X2-Sc2SiO5 (C2/c) / GW (G₀W₀@r2SCAN) / calculated E_gap: 7.5 eV